First-principles data

When L12 Fe3Pt (Pm-3m) is calculated with r²SCAN, the largest atomic magnetic moment is 3.12 Bohr magnetons, the volume magnetization μ_0M is 2.08 T, the magnitude of the spin polarisation P at the Fermi energy is 77 % and the energy gain of the FM state over the most stable alternative spin configuration is 118 meV per magnetic atom. Experiment gives it an ordered moment of 2.7 μB (Cu3Au type, for Fe, 4.2 K, atomically ordered) and a saturation moment per atom of 2.2 μB (Cu3Au (L1_2) type, ordered, extrapolated to 0 K, magnetization). When Mg12Zn7Al2 intermetallic (P3) is calculated with r²SCAN, the net magnetization is 0.0 μB per atom. When CsRbSc6Hf8N16 (P2/m) is calculated with r²SCAN (remark: with most of the surface rearranged), the surface area fraction of the dominant form on the equilibrium crystal shape is 90 %, the flatness of the Wulff polyhedron is 19.19, the Wulff shape elongation is 1 and the sphericity (Wulff construction) is 0.30. When LiIn2S3Cl (P4332) is calculated with r2SCAN+rVV10, the formation energy from the elements is -1.1 eV per atom. When Sr2Ag2SeSF2 (Pmma) is calculated with r2SCAN+rVV10, the shear modulus of elasticity is 32 GPa and the E is 82 GPa. We ran the study of doping limits (r2SCAN+rVV10, against HSE06's band edges) on SrGaSbO (P6_3mc) and found that its p-type dopability limit above the valence band edge is -0.92 eV and its upper limit of the Fermi level under n-type doping, measured down from the CBM is 0.08 eV. We ran r²SCAN on In17Mo2TcSbO36 (P1) and found that its shear modulus of elasticity is 64 GPa and its E is 169 GPa. We ran r²SCAN on magnesium nickel arsenide (MgNi2As2) (I4/mmm) and found that its V/N is 15 Å^3/atom. When the (11-20) surface plane of C14 Laves phase Mg2Cu3Si is calculated with r²SCAN, the γ_surf is 1.6 J/m2. We ran HSE06+D3 on Cs8PbSn3Te12 (P1) and found that its calculated VBM–CBM gap is 1.3 eV. When magnesium zinc platinum oxide (Mg3Zn5Pt4O16) (Cm) is calculated with the study of doping limits (r2SCAN, against HSE06's band edges), the p-type dopability limit above the valence band edge is 0.92 eV, the upper limit of the Fermi level under n-type doping, measured down from the CBM is 1.04 eV and the lower of the n-type and p-type doping limits is 0.92 eV. We ran the study of doping limits (r2SCAN+rVV10, against HSE06's band edges) on SbAsSe3 (Pnma) and found that its upper limit of the Fermi level under n-type doping, measured down from the CBM is 0.20 eV and its p-type dopability limit above the valence band edge is 0.00 eV.